Simulation summary

Crystal & Method & Remark & Result \\
\hline
t-ZrO$_2$(101)/hexagonal MoS$_2$(0001) stack & r²SCAN+rVV10 & - & work of separation 0.35 J/m²; shortest distance across 2.92 Å; interface dipole -0.01 eV \\
a-HfO$_2$ with a crystalline Zr$_3$Tl overlayer, interfacial oxygen 2 nm⁻² & r²SCAN with HSE06 band edges & a learned potential made the glass; doubtful & hole barrier 4.283 eV \\
cubic HfPdSn(110)/rhombohedral KDyS$_2$(10$\bar{1}$4) junction & r²SCAN+rVV10 with HSE06 band edges & 4f levels left out & valence offset (film less substrate) 2.09 eV; conduction offset (film less substrate) -0.49 eV \\
orthorhombic V$_6$Si$_5$(010)/rhombohedral Al$_2$O$_3$(01$\bar{1}$2) stack & r²SCAN+rVV10 & - & shortest distance across 1.79 Å; interface dipole 1.06 eV \\